Compound & Symmetry & Case & Functional & Result \\
\hline
Ni$_{8}$Cd$_{2}$Zn$_{5}$Al$_{2}$ & I4/mmm & - & DFT (r2SCAN) & bulk modulus 144 GPa \\
CeUSb2 & R-3m & - & DFT (r2SCAN) & calculated density 7.86 g/cm^3; signed distance to the hull of all other phases (positive above) 10 meV atom⁻¹; cohesive energy E$_{c}$ 4.70 eV per atom \\
Ir12Zn12B & Cm & - & DFT (r2SCAN) & atomic volume 13.7 Å³ per atom \\
InBF$_{4}$ & Pnma & (102) surface plane & DFT (r2SCAN) & surface energy per unit area 0.09 J/m² \\